Calculated properties

Compound, System, Functional, Remark, Shortest non-bonded adsorbate Hf to surface Cl distance [Å], Largest Δd(Hf-O) on adsorption [Å]
"Hf(OMe)4 adsorbed on Si(100)-(2×1), with one Cl on each dimer atom", "coverage 0.85 per nm², intact", r2SCAN+rVV10, "at best metastable, as a reacted form is lower in r2SCAN+rVV10", 4.03, 0.018